Computed values

| crystal | space group | system | method | remark | result |
|---|---|---|---|---|---|
| rhombohedral Mg$_4$Zn$_3$O$_7$ | R$\bar{3}$m, #166 | (0001) in-plane biaxial strain of -3% | r²SCAN | - | calculated band gap 3.24 eV |
| monoclinic XeC$_2$O$_4$F$_2$ | C2/m, #12 | -4.5% equibiaxial strain in (100), other strain components zero | HSE06+D3(BJ) | - | calculated band gap 5.41 eV |
| TaMo2C2 | R-3m | - | SevenNet-l3i5 (machine-learned potential) | - | shear modulus (Hill average) 100.7 GPa; Young's modulus (Hill average) 270.4 GPa; elastic constant C11 423.3 GPa; elastic constant C12 201.8 GPa; elastic constant C13 230.6 GPa; elastic constant C33 415.9 GPa |
| tetragonal Pb$_2$SnZr$_3$O$_9$ | P4/mmm, #123 | - | LDA | doubtful: it includes the strain energy of another functional's geometry | formation energy -2.81 eV/atom |